Task: estimate the LAK ΔSCF on r2SCAN geometries result for a Ga atom (neighbours O at 1.82, 1.86 and 1.94 Å; H at 1.62 Å; nearest metal Ga at 2.94 Å; 1.62 Å from the defect) at interstitial H (charge -1; as H on metal; nearest metals Ga at 1.6 Å, Zn at 1.8 Å, Ga at 3.0 Å, Zn at 3.2 Å and Ga at 3.3 Å) in low-density amorphous InGaZnO₄ (5.24 g/cm³) (remark: not checked against measurements; a learned potential made the glass; usually not the lowest form at this charge; without the cell's charged background, about 0.2 eV higher per unit of positive charge).
Answer: Ga 2p core-level binding energy shift relative to the Ga average in the defect-free film -0.02 eV

Q: What does r2SCAN ΔSCF give for the C–C complex (C_{O}–C_{O}) in beta-gallia (charge -2, on the O site with 3 Ga at 1.84 to 1.94 Å, atom: Ga with 1 C at 1.96 Å and 5 O at 1.99 to 2.28 Å, 2.0 Å from the defect) (remark: such values missed their lab check, which had only other elements)?
A: The Ga 2p XPS chemical shift vs. the equivalent site in the defect-free crystal is -1.26 eV, the Ga 2p XPS chemical shift vs. the mean of all gallium sites in the defect-free crystal is -1.31 eV, the initial-state contribution to the Ga 2p core-level shift relative to the same site in the perfect crystal is -0.92 eV and the final-state contribution to the Ga 2p core-level shift relative to the same site in the perfect crystal is -0.34 eV.